Calculated properties

According to r²SCAN, SrNbO3 (Cmcm) has a formation energy of -3.07 eV per atom. At the HSE06 level, ordered In1.5Ga0.5O3 (Pna21) shows a V/N of 12.7 Å³/atom. At the r²SCAN level, ordered Rb0.25K0.25Li0.5MnAs (P4/nmm) shows a V/N of 21.9 Å³/atom. According to r2SCAN+rVV10, a (110) slab of ordered Mg0.5Hg0.25Zn0.25Se (I-42m) has a surface energy σ of 0.52 J/m².